DFT results

At the r²SCAN level, La2PdAu4Ga3 [P-4m2] shows a D(E_F) with spin-orbit interaction of 0.53 per eV per atom.
At the r²SCAN level, BaPd6Au6 [Immm] shows a D(E_F) with spin-orbit interaction of 0.49 per eV per atom.
According to r²SCAN, Pd4SbAs [Cmc2_1] has a D(E_F) with spin-orbit interaction of 0.27 per eV per atom.
According to r²SCAN, Cu3Au2Zn6 [Imm2] has a D(E_F) with spin-orbit interaction of 0.23 per eV per atom.
At the r²SCAN+rVV10 level, LiHgBi [F-43m] shows a D(E_F) with spin-orbit interaction of 0.10 per eV per atom.
According to r²SCAN+rVV10, AuVTe4 [P2/m] has a D(E_F) with spin-orbit interaction of 0.43 per eV per atom.
At the r²SCAN level, Mn2RhPt [P4/mmm] shows a D(E_F) with spin-orbit interaction of 0.84 per eV per atom and an atomization energy per atom with SOC of 4.81 eV/atom.
At the r²SCAN level, MnAu4 [C2/m] shows a D(E_F) with spin-orbit interaction of 0.33 per eV per atom.
According to r²SCAN+rVV10, La4Bi2O [I4/mmm] has a D(E_F) with spin-orbit interaction of 0.65 per eV per atom.
At the r²SCAN level, Sr12Pd6Bi [Im-3] shows a D(E_F) with spin-orbit interaction of 0.57 per eV per atom.
At the r²SCAN+rVV10 level, CaIrBi2 [P4/nmm] shows a D(E_F) with spin-orbit interaction of 0.45 per eV per atom.
According to r²SCAN, ScTiAu6 [Pmm2] has a D(E_F) with spin-orbit interaction of 0.35 per eV per atom.
At the r²SCAN level, In3Ga4Sn2 [P-1] shows a D(E_F) with spin-orbit interaction of 0.38 per eV per atom.
According to r²SCAN, Pd2Pt [I4/mmm] has a D(E_F) with spin-orbit interaction of 1.58 per eV per atom.
At the r²SCAN level, Bi3SiO7 [P6_3] shows a D(E_F) with spin-orbit interaction of 0.26 per eV per atom.
According to r²SCAN, ScHfZnAl [F-43m] has a D(E_F) with spin-orbit interaction of 0.44 per eV per atom and an atomization energy per atom with SOC of 4.11 eV/atom.